Simulation summary

TcO3 [Pm-3m], at: M by PBEsol, harmonic -> wavenumber of the lowest vibrational mode at the M point of the Brillouin zone (DFT-PBEsol, negative if imaginary) -26 cm⁻¹